Simulation summary

When C54 TiSi2 (Fddd) (biaxially strained by +2% in the (010) plane) is calculated with LDA, the D(E) averaged from about 0.2 eV below to about 0.2 eV above E_F is 0.381 states/eV per atom, the energy difference ΔE with respect to the unstrained lattice is 15.07 meV per atom and the ⟨σ_∥⟩ (tension positive) is 8.599 GPa.